We ran r2SCAN+SOC on InSnIBr2 (C2/m, #12) and found that its mixing enthalpy with respect to C2/m InSnI3 and C2/m InSnBr3 is 2.074 meV atom⁻¹.